First-principles data

HfNbCS (P-6m2) was studied in r2SCAN meta-GGA, where its bulk resistivity at room temperature equals 37.1 uOhm cm.

Cd5 Hg2 S6 Se1 (Imm2, no. 44) (uniaxial strain ε = -1% along [100]) was studied in r2SCAN meta-GGA, where its elastic strain energy equals 0.375 meV per atom and its uniaxial stress (tension positive) equals -0.463 GPa.

In1 Ni1 Pd1 Sn2 (P3m1, no. 156) was studied in r2SCAN meta-GGA, where its ΔHf equals -0.20 eV per atom.

Within r2SCAN meta-GGA, ordered Cs0.5Li0.5Cl (P4/nmm, no. 129) is found to have a ΔHf of -2.17 eV per atom.

Ba2LaZrO6 (C2/m) (-1.6% uniaxial strain along [010]) was studied in MACE-MPA-0 (machine-learned potential), where its average volume per atom equals 17.2 Å³ per atom.

Within r2SCAN+SOC, Cd3Au3Ag2 (C2/m) (remark: doubtful: it includes the strain energy of another functional's geometry) is found to have a ΔE_mix vs. Cmmm Au3Ag and Cmmm Cd3Ag of -127.0 meV per atom.

Within HSE06 hybrid DFT, In4 Mg1 Pd2 Sr1 (Immm, no. 71) (remark: without LO-TO splitting) is found to have a highest phonon wavenumber at q = 0 (without LO–TO splitting) of 326 cm^-1.

Cr3 N1 (P-6m2, no. 187) was studied in GGA-PBEsol, where its lowest zone-centre optic mode frequency (negative when imaginary) equals -73.55 cm^-1.

orthorhombic copper germanate was studied in DFT-LDA (remark: not the ground state), where its magnetic moment per atom equals 0.11 Bohr magnetons per atom.

Within DFT-LDA, cubic perovskite cesium magnesium trichloride is found to have an average volume per atom of 24.1 Å³ per atom.

Within DFT-LDA, Ga2AlP2Sb (Cm) (remark: doubtful) is found to have a hole effective mass (harmonic mean over directions) of 0.187 m₀.

Ag1 B1 Cd2 O4 (I-42m, no. 121) was studied in TASK, where its calculated band gap Eg equals 0.97 eV.

Within SOGGA, Ge2 Ni6 Si1 (P-6, no. 174) is found to have an average volume per atom of 11.2 Å³ per atom.

Within r2SCAN meta-GGA, Ga1 In1 N4 Sc1 Y1 (Pm, no. 6) is found to have a mass density of 5.237 g/cm^3, a mean nearest-neighbor separation of 2.056 Å, an a-axis lattice constant of 5.968 Å, a b lattice parameter of 3.488 Å, a c-axis lattice parameter of 6.003 Å and a lattice parameter β (conventional cell) of 108.2 deg.

Within DFT-LDA, Ag2 Cd1 S2 Se2 Si1 (Fmm2, no. 42) is found to have a calculated band gap Eg of 0.28 eV.

niobium diselenide (NbSe2) (R-3m, no. 166) was studied in rVV10, where its DOS within ~0.2 eV of EF equals 0.665 states/eV per atom and its mean magnitude of the group velocity on the Fermi surface equals 4.096 10⁵ m/s.